DFT results

Calculations on InGa3AsSb3 (Amm2, no. 38) (on the lattice of InAl3AsSb3) with Hartree-Fock (remark: doubtful) yield an onset of the high-absorption region (α ≥ 10/μm) of 6.325 eV, an optical reflectivity at a wavelength of 589 nm of 17.91 %, a real refractive index (589 nm) of 2.468, a k (589 nm) of 0.000, a real refractive index (193 nm) of 3.549 and a k (193 nm) of 0.239. With HSE06, we obtain for ZnInAsSe (R3m, no. 160) (+4.5% biaxial strain in the (0001) plane) an onset of the high-absorption region (α ≥ 10/μm) of 2.318 eV, an optical reflectivity at a wavelength of 589 nm of 26.48 %, a real refractive index (589 nm) of 3.073, a k (589 nm) of 0.359, a real refractive index (193 nm) of 1.682 and a k (193 nm) of 2.104. With r2SCAN, we obtain for InS (P41212, no. 92) an onset of the high-absorption region (α ≥ 10/μm) of 2.564 eV, an optical reflectivity at a wavelength of 589 nm of 22.24 %, a real refractive index (589 nm) of 2.785, a k (589 nm) of 0.000, a real refractive index (193 nm) of 1.558 and a k (193 nm) of 1.627. With B3LYP, we obtain for cubic antiperovskite Ca3GeO an onset of the high-absorption region (α ≥ 10/μm) of 1.446 eV, an optical reflectivity at a wavelength of 589 nm of 34.17 %, a real refractive index (589 nm) of 3.431, a k (589 nm) of 1.102, a real refractive index (193 nm) of 1.030 and a k (193 nm) of 1.724. With HSE06, we obtain for K2SrPbSi2O7 (P3) (on the lattice of K2SrPbGe2O7) an onset of the high-absorption region (α ≥ 10/μm) of 5.154 eV, an optical reflectivity at a wavelength of 589 nm of 6.746 %, a real refractive index (589 nm) of 1.702, a k (589 nm) of 0.000, a real refractive index (193 nm) of 1.987 and a k (193 nm) of 0.649. With PBEsol, we obtain for zinc-blende MgSe (F-43m) (+3% biaxial strain in the (001) plane) an onset of the high-absorption region (α ≥ 10/μm) of 3.731 eV, an optical reflectivity at a wavelength of 589 nm of 17.95 %, a real refractive index (589 nm) of 2.471, a k (589 nm) of 0.000, a real refractive index (193 nm) of 2.428 and a k (193 nm) of 1.701. In experiments on unstrained MgSe (halite type, Fm-3m), the refractive index is 2.48 (at 589 nm). With LAK, we obtain for Bi2Ge2Se7 (C2/m, no. 12) an onset of the high-absorption region (α ≥ 10/μm) of 1.025 eV, an optical reflectivity at a wavelength of 589 nm of 37.17 %, a real refractive index (589 nm) of 3.458, a k (589 nm) of 1.463, a real refractive index (193 nm) of 1.472 and a k (193 nm) of 1.604. Calculations on HfSn4S4Se6 (P3m1, no. 156) (+2% biaxial strain in the (0001) plane) with GW (G0W0 from PBE) yield an onset of the high-absorption region (α ≥ 10/μm) of 2.288 eV, an optical reflectivity at a wavelength of 589 nm of 30.68 %, a real refractive index (589 nm) of 3.459, a k (589 nm) of 0.277, a real refractive index (193 nm) of 2.411 and a k (193 nm) of 2.338.